First-principles data

1. Si3Ge5 [Cm, No. 8], (001)-plane biaxial strain: +1.5%: Tersoff (force field) E_strain 5.193 meV atom⁻¹, average in-plane stress (tensile positive) 2.516 GPa
2. TiGeO4 [Cmmm], +1% biaxial strain in the (100) plane: PET-MAD-S 1.6 (machine-learned potential) E_strain 3.436 meV atom⁻¹, average in-plane stress (tensile positive) 5.532 GPa
3. Sr2ScNbO6 [I4/m], +1.5% uniaxial strain along [100]: LAK E_strain 1.889 meV atom⁻¹, axial stress under uniaxial loading (tensile positive) 3.218 GPa
4. SnSi4C5 [P3m1, No. 156], ε_[0001] = -1%, uniaxial: GFN1-xTB (tight binding) E_strain 1.446 meV atom⁻¹, axial stress under uniaxial loading (tensile positive) -4.002 GPa
5. Ba2NbZrO6 [P4/mmm, No. 123], (100)-plane biaxial strain: -1.5%: PBEsol (remark: doubtful) E_strain 8.001 meV atom⁻¹
6. AuCu6 [R-3m, No. 166], ε_[0001] = -0.5%, uniaxial: EAM (force field) E_strain 0.168 meV atom⁻¹, axial stress under uniaxial loading (tensile positive) -0.841 GPa
7. Mo2SSe2Te [P3m1, No. 156], +6.75% shear, axes [11-20] and [0001]: MACE-MPA-0+D3(BJ) (machine-learned potential) E_strain 1.506 meV atom⁻¹, shearing stress 0.252 GPa
8. MgHgF4 [Cmmm, No. 65], (100)-plane biaxial strain: +1.6%: PBE E_strain 3.763 meV atom⁻¹, average in-plane stress (tensile positive) 2.949 GPa
9. Hg3ZnCdSeTe4 [Cm, No. 8], (010)-plane biaxial strain: +1.6%: AM05 E_strain 3.772 meV atom⁻¹, average in-plane stress (tensile positive) 1.155 GPa
10. Sc5InN6 [Cmmm], +4.5% shear strain between [100] and [001]: PBE E_strain 11.40 meV atom⁻¹, shearing stress 6.880 GPa
11. TaNbAs2 [Imm2, No. 44], (100)-plane biaxial strain: +1.6%: PBEsol E_strain 6.792 meV atom⁻¹, average in-plane stress (tensile positive) 4.186 GPa
12. HfZrTi2O8 [C222, No. 21], under uniaxial strain of +3.6% in the [001] direction, other dimensions fixed: MACE-MPA-0 (machine-learned potential) E_strain 12.70 meV atom⁻¹, axial stress under uniaxial loading (tensile positive) 8.320 GPa
13. TiNb2CN2 [I4mm, No. 107], ε_[001] = +1.6%, uniaxial: PET-OMat-S (machine-learned potential) E_strain 3.824 meV atom⁻¹, axial stress under uniaxial loading (tensile positive) 6.936 GPa
14. In5P3Sb2 [Cm, No. 8], (001)-plane biaxial strain: +2.4%: PBEsol E_strain 8.715 meV atom⁻¹, average in-plane stress (tensile positive) 1.987 GPa
15. YScInN3 [Imm2, No. 44], +1.8% shear, axes [001] and [100]: r2SCAN+rVV10 E_strain 1.029 meV atom⁻¹, shearing stress 1.421 GPa
16. CdMgGa4O8 [F-43m], +2% biaxial strain in the (001) plane, other dimensions held: GFN1-xTB (tight binding) E_strain 5.392 meV atom⁻¹, average in-plane stress (tensile positive) 3.559 GPa